Calculated properties

When La2Pd3IrSn4 (P-4m2) is calculated with PBEsol, the cell parameter a is 4.509 angstrom and the unit cell dimension c is 10.79 angstrom.
We ran HSE06 on CaV2O6 (C2/m) and found that its computed bandgap is 4.55 eV.